Compound & Case & Theory & Remark & Impurity segregation energy with respect to the substitutional position in bulk Ir (negative = attractive) [eV] \\
\hline
Mn at the Σ11 (113)[1-10] symmetric tilt grain boundary of fcc Ir & segregation site: most compressed Ir, boundary area per solute atom = 0.86 nm² & r²SCAN & this method missed its lab check & -0.02 \\